Computed values

the Σ3 (55-1)/(117)[1-10] asymmetric tilt grain boundary in fcc Ir / PBEsol + Landauer transport (remark: the same calculation in r2SCAN missed its lab check) / specific resistance: 0.430 fΩ m² / mean electron reflection probability (incident from the (55-1) grain): 46.3 % / mean electron reflection probability (incident from the (117) grain): 46.9 % / Landauer conductance per area: 1.082 ×10¹⁵ S/m²